First-principles data

With PBEsol, we obtain for Zn2Sb2O7 [C2/m, no. 12] a hole mass (harmonic mean over directions) of 2.661 m_e.

With PBEsol, we obtain for HgF2 [P4_2/mnm, no. 136] a hole mass (harmonic mean over directions) of 5.258 m_e.

With PBEsol, we obtain for Rb2YBiS4 [P2/m] (remark: doubtful) a hole mass (harmonic mean over directions) of 0.533 m_e.

With HSE06, we obtain for ordered Sn1.5Si1.5N4 [C2, no. 5] (under uniaxial strain of +1.5% in the [001] direction, other dimensions fixed) (remark: doubtful) a hole mass (harmonic mean over directions) of 1.547 m_e.

Calculations on AgCN [R3m] with r2SCAN+D3(BJ) (remark: doubtful: it relaxed to a cell whose proportions differ from the given one's by over 8%) yield a hole mass (harmonic mean over directions) of 1.361 m_e.

Calculations on KScTe2 [R-3m, no. 166] with AM05 yield a hole mass (harmonic mean over directions) of 0.272 m_e, a shear modulus (Hill average) of 18.73 GPa, a Young's modulus (Hill average) of 46.67 GPa, an elastic constant C11 of 58.87 GPa and an elastic constant C12 of 16.06 GPa.

With r2SCAN, we obtain for Ba2Lu2O5 [Ima2, no. 46] (under biaxial strain of -0.75% in the (100) plane) (remark: doubtful) a hole mass (harmonic mean over directions) of 0.891 m_e.

With PBEsol+D3(BJ), we obtain for Cs2N3Br [P4/mbm, no. 127] (remark: doubtful) a hole mass (harmonic mean over directions) of 2.748 m_e.

Calculations on HfW2S8 [P-3m1, no. 164] with vdW-DF2 (remark: doubtful) yield a hole mass (harmonic mean over directions) of 1.516 m_e.

Calculations on In5AlP5As [P3m1] with SCAN yield a hole mass (harmonic mean over directions) of 0.209 m_e.

With r2SCAN, we obtain for SnHgS2 [P3m1, no. 156] (at p = 2 GPa) a hole mass (harmonic mean over directions) of 0.559 m_e.

With OFR2, we obtain for C12H16NiO2S8 [P-1] (remark: doubtful) a hole mass (harmonic mean over directions) of 1.776 m_e.

With mBJ, we obtain for RbNaCuP [P2_1/m, no. 11] a hole mass (harmonic mean over directions) of 0.807 m_e.

With r2SCAN+D4, we obtain for CB4Cl6O [R3m, no. 160] (remark: doubtful) a hole mass (harmonic mean over directions) of 6.217 m_e.

With rSCAN, we obtain for BaOsGeO6 [P312, no. 149] (remark: doubtful: the gap is so narrow that the bands may be inverted) a hole mass (harmonic mean over directions) of 1.595 m_e.

Calculations on C6H17BiN2O5 [P-1, no. 2] with rVV10 (remark: doubtful) yield a hole mass (harmonic mean over directions) of 6.537 m_e.